DFT results

optB88-vdW gives the Nb-Pd-Au compound Nb$_{6}$Pd$_{3}$Au [Amm2] a volume of 17 Å³/atom.

r2SCAN predicts that Lu$_{6}$Se$_{5}$ (lutetium selenide) [C2/m] (remark: without LO-TO splitting) has a highest zone-center phonon of 199 cm-1.

r2SCAN gives the Ta-Zr-Al compound TaZrAl$_{4}$ [F$\bar{4}$3m] a density of states within about 0.2 eV of the Fermi level of 0.416 states/eV per atom.

GW (G₀W₀@PBE) gives TeAsCl [C2/m] a theoretical band gap of 0.8 eV.

WC predicts that BaMgAsH [P4/nmm] has a volume of 22 Å³/atom.

MS0 predicts that C14H8N2Se3 [Pca21] (at 2 GPa) has a hole mass (harmonic mean over directions) of 4.225 m_e.

PET-OMat-S (machine-learned potential) gives Ir$_{4}$P$_{4}$Se$_{3}$S [R3] (remark: without LO-TO splitting) a highest zone-center phonon of 426 cm-1.

HISS+SOC gives Cd$_{3}$ZnS$_{2}$Te$_{2}$ [R3m] (-1% biaxial strain in the (0001) plane) a theoretical band gap of 0.9 eV.

rSCAN predicts that V$_{2}$Ti$_{2}$O$_{7}$ (vanadium titanium oxide) [Fd$\bar{3}$m] (remark: doubtful: it includes the strain energy of another functional's geometry) has a formation energy of -2.8 eV/atom.

vdW-DF3-opt1 predicts that BaCu$_{2}$InS$_{4}$ (barium copper indium sulfide) [I$\bar{4}$2m] has a density of states within about 0.2 eV of the Fermi level of 0.385 states/eV per atom.

MS-B86bl predicts that PtCoO$_{2}$ (platinum cobalt oxide) [R$\bar{3}$m] (-3% uniaxial strain along [1-100]) has a density of states within about 0.2 eV of the Fermi level of 0.147 states/eV per atom.

rev-vdW-DF2 gives NbWSe5 [P21/m] (+1.6% biaxial strain in the (100) plane) a volume of 22 Å³/atom.

r2SCAN+D3(BJ) predicts that CuSn$_{2}$O$_{3}$ (copper tin oxide) [P4mm] (+1.5% uniaxial strain along [110], other dimensions held) has a theoretical band gap of 0.0 eV.

HSE12s predicts that the V-Co-Pb compound VCo$_{2}$Pb [I4/mmm] (on the lattice of VCo2Ge) has a density of states within about 0.2 eV of the Fermi level of 0.574 states/eV per atom, a spin polarisation near the Fermi level of -57.96 % and a largest spin moment on one atom of 1.814 μB.

r2SCAN+D4 predicts that C$_{10}$H$_{12}$As$_{2}$O$_{4}$ [P$\bar{1}$] (remark: doubtful) has a hole mass (harmonic mean over directions) of 5.497 m_e.

MACE-MPA-0 (machine-learned potential) gives TiFeBC [P4/nmm] (remark: not the ground state) a shear modulus (Hill average) of 103.8 GPa, a Young's modulus (Hill average) of 267.7 GPa, an elastic constant C11 of 296.7 GPa, an elastic constant C12 of 209.0 GPa, an elastic constant C13 of 95.15 GPa and an elastic constant C33 of 523.5 GPa.